Calculated properties

* IrNbSr [No. 129]: MS-PBEl (remark: doubtful: it includes the strain energy of another functional's geometry) ΔHf -0.3 eV atom⁻¹
* AuMoZr2 [No. 123], (110) surface, d_slab = 4.8 Å: PET-OMAD-S (machine-learned potential) E_surf 1.7 J/m2
* Mo3S5Te, two-dimensional (2D) nanosheet: HSEsol (remark: doubtful) CBM depth below vacuum 3.3 eV
* SnPtPd [No. 189], Zn_{Sn} (next to 6 Pd and 3 Pt), 1 of 9 replaced: SevenNet-l3i5 (machine-learned potential) (remark: doubtful: it relaxed to a cell whose proportions differ from the given one's by over 8%) energy of substitution 0.2 eV
* Nb3S4 [No. 176], Br_{S} (6-fold site), 12.5% Br doping: r2SCAN meta-GGA lattice parameter along the a axis 9.882 angstrom, lattice constant c 3.387 angstrom, average of the 6 shortest interatomic distances from the doping site 2.795 angstrom, volume change per atom 4.998 %
* A15 Mo3Al [Pm-3n], In substituting for Al, 6.25% In: DFT (PBEsol) near-Fermi-level density of states (DOS, window half-width ≈ 0.4 eV) 0.450 states/eV per atom
* Al5Ni4Ru [No. 123], (110) surface, d_slab = 8.3 Å: MACE-MPA-0 (machine-learned potential) E_surf 1.7 J/m2
* scheelite-type lutetium vanadate, Se_{O}, 3.12% Se doping: HSE06 hybrid DFT lattice parameter along the a axis 5.004 angstrom, lattice constant c 11.38 angstrom, mean distance between the dopant and the closest atom 2.219 angstrom, volume change per atom 4.253 %
* PtCoSe4 [No. 1]: r2SCAN meta-GGA near-Fermi-level density of states (DOS, window half-width ≈ 0.4 eV) 0.371 states/eV per atom
* Zn2MgS3 [No. 157], S_{Zn}⁰ (site 2 of 2), 36-atom supercell: DD-RSH-CAM theoretical max. energy gap near EF 3.029 eV, theoretical HOMO-LUMO gap 3.029 eV
* NbPd3Zn2 [P4/mmm]: PET-OMAD-S (machine-learned potential) (remark: without LO-TO splitting) ω_max(Γ) 208 cm⁻¹
* YbBO3 [R-3c], Si substituting for B, 1 in 8: TPSS (remark: doubtful: it includes the strain energy of another functional's geometry) energy of substitution 1.8 eV
* Ag2MgSiTeS3 [No. 8]: r2SCAN meta-GGA me* 0.23 m₀
* ordered ZnS0.25Te0.75 [No. 160], V_{Zn}⁰ (site 4 of 4), supercell size: 32 atoms, reference: pure elements: DFT (PBEsol) (remark: doubtful) defect formation enthalpy ΔHf 2.1 eV
* Zr3Fe2Si4 [No. 12]: SevenNet-0 (machine-learned potential) VRH shear modulus G 55.61 GPa, Hill Young's modulus EH 149.1 GPa, ν_VRH 0.341, aggregate compressional wave velocity VP 6.232 km/s, speed of sound (shear waves, polycrystal) 3.064 km/s, θD from elastic constants 410.8 K
* PtSn4S9Se [No. 8], two-dimensional (2D) nanosheet, 2-layer stack: TASK (remark: doubtful) E_vac − E_VBM 6.9 eV